| compound | symmetry | system | theory | calculated E_gap [eV] |
|---|---|---|---|---|
| SrMoₓFe₁₋ₓO₃ (x = 0.75) | P4/mmm, no. 123 | random-alloy phase | HSE | 0.72 |
| CdₓMg₁₋ₓGeAs₂ (x = 0.75) | I4̄2d, no. 122 | random-alloy phase | HSE | 0.78 |